Q: What does CAM-B3LYP give for ordered In0.375Ga0.625P0.25As0.75 (space group R3m) (-0.8% (0001) biaxial strain)?
A: The atomic volume is 23.9 Å³/atom.

Q: What does DFT (PBEsol) give for Ra2MgCaSe4 (space group P2/m) (on the lattice of Ba2MgCaSe4)?
A: The lowest q = 0 optical phonon frequency ν_opt (minus sign if imaginary) is 42.90 cm-1, the average electronic part of the relative permittivity is 6.347 and the n_avg (long-wavelength limit, mean over directions) is 2.519.

Q: What does DFT (PBEsol) give for Sc3Pt2Ga (space group P4/mmm)?
A: The bulk modulus B0 is 123 GPa.

Q: What does DFT (PBEsol) give for ordered Sr1.5Ca0.5Si0.5Ge0.5O4 (space group C2)?
A: The GH is 31.90 GPa, the modulus of elasticity (Hill average) is 85.44 GPa, the highest Γ-point phonon frequency of the simulation cell is 866.9 cm-1, the mixing energy relative to Sr4SiGeO8 and Ca4SiGeO8 in the F222 structure is 8.429 meV/atom, the isotropic Poisson ratio (VRH) is 0.339 and the isotropic aggregate VP is 5.559 km/s.

Q: What does DFT (PBEsol) give for PdCa3Ba (space group Pm-3m)?
A: The atomic volume is 37.2 Å³/atom.

Q: What does DFT-LDA give for RhMg2 (space group C2/c)?
A: The calculated energy band gap is 0.00 eV.

Q: What does HSE06 hybrid DFT give for ZrSrO2Se (space group P4mm) (remark: doubtful: it includes the strain energy of another functional's geometry)?
A: The formation energy from the elements is -2.95 eV per atom.

Q: What does r2SCAN meta-GGA give for GaAl2BN4 (space group I-4) (at 4 GPa) (remark: without LO-TO splitting)?
A: The top zone-centre optical mode is 826 cm-1.

Task: estimate the DFT (PBEsol) result for ordered Ga2P0.5Sb0.5Bi (space group R3m) (remark: without LO-TO splitting).
Answer: top zone-centre optical mode 327 cm-1

Q: What does DFT-LDA give for ordered Sc0.5Al0.25Ga0.25N (space group C2/m) (+1.2% (001) biaxial strain)?
A: The atomic volume is 9.9 Å³/atom.

Q: What does PET-OMat-S (machine-learned potential) give for BiNa2CsBr6 (space group R3) (-2.4% (0001) biaxial strain)?
A: The atomic volume is 36.4 Å³/atom.

Q: What does PBEsol+SOC give for VCsN2 (space group Fd-3m)?
A: The formation energy from the elements is -0.86 eV per atom.

Task: estimate the DFT (PBEsol) result for Sn6S3Te2Se (space group Cm).
Answer: atomic volume 26.4 Å³/atom

Q: What does DFT (PBEsol) give for MoLu3O6 (space group R-3) (lattice parameters set to Y3MoO6 values)?
A: The calculated energy band gap is 0.90 eV.

Q: What does DFT (PBEsol) give for CaNaTeI (space group R3m) (remark: without LO-TO splitting)?
A: The top zone-centre optical mode is 201 cm-1.

Task: estimate the DFT (PBEsol) result for FeMo2 (space group P-3m1) (at 2.5 GPa).
Answer: N(E) within ~0.2 eV of EF 0.862 states/eV per atom, spin polarisation in the vicinity of the Fermi level 31.69 % and highest spin moment of any atom 1.910 μ_B